r²SCAN gives the (100) face of Cs₃AlO₃ in P2₁/c, monoclinic (outermost layer Cs, subsurface O, from the bulk band edges) an electron affinity of -0.42 eV.

HSE gives the (100) surface of Bi5Nb3O15 in Pnc2 (ending in half a plane of Bi over 2 O, from the bulk band edges) an electron affinity of 2.89 eV.

HSE gives the (101) face of Ba₂CuWO₆ in I4/mmm, tetragonal (outermost layer half a plane of Cu, subsurface BaO₂, from the bulk band edges) an electron affinity of 1.89 eV.

r²SCAN predicts that the (110) face of double perovskite barium indium niobate (outermost layer 2 O, subsurface Ba₂InNbO₂, from the bulk band edges) has an electron affinity of 2.26 eV.

HSE predicts that the (011) face of AgMnSnS₄ in Imma, orthorhombic (outermost layer Sn, subsurface Ag, from the bulk band edges) has an electron affinity of 4.45 eV.

Experimentally, ZnS (zincblende, F-43m) has an electron affinity of 3.9 eV. r²SCAN predicts that the (100) surface of zinc-blende ZnS in F-43m (ending in half a plane of Zn over S, from the bulk band edges) has an electron affinity of 3.11 eV.

HSE gives the (10-10) face of Ba₃ZnNb₂O₉ (barium zinc niobium oxide) in P-3m1, trigonal (outermost layer half a plane of BaZnO, subsurface 2 O, from the bulk band edges) an electron affinity of 1.57 eV.

r²SCAN gives the (112) face of CaPdF₄ in I4/mcm, tetragonal (outermost layer F, subsurface 2 F, from the bulk band edges) an electron affinity of 4.68 eV.

HSE gives the (101) surface of AgAlTeS in I212121 (ending in Te over Al, from the bulk band edges) an electron affinity of 4.04 eV.

HSE predicts that the (10-11) face of huntite-type neodymium iron borate (outermost layer O, subsurface O and B, from the bulk band edges) (remark: 4f levels left out) has an electron affinity of 4.01 eV.

r²SCAN predicts that the (011) face of K₂U₃O₈(IO₃)₄ in P-1, triclinic (outermost layer K, subsurface O, from the bulk band edges) has an electron affinity of 3.17 eV.

HSE predicts that the (100) face of Sr₂CoTaO₆ in Fm-3m, cubic (outermost layer CoTaO₄, subsurface Sr₂O₂, from the bulk band edges) has an electron affinity of 3.15 eV.

r2SCAN+rVV10 gives the (310) face of cubic perovskite cesium tribromogermanate (outermost layer half a plane of CsGeBr, subsurface 2 Br, from the bulk band edges) an electron affinity of 3.51 eV.

HSE predicts that the (110) surface of ScRhZn4 in F-43m (ending in ScRhZn2 over 2 Zn, from the bulk band edges) has an electron affinity of 3.11 eV.

HSE predicts that the (110) surface of CdZnSe2 in I-42d (ending in Se over CdZn, from the bulk band edges) has an electron affinity of 4.37 eV.

r2SCAN+rVV10 predicts that the (010) surface of GaAlSe3 in Cc (ending in AlSe2 over Ga2Se2, from the bulk band edges) has an electron affinity of 3.75 eV.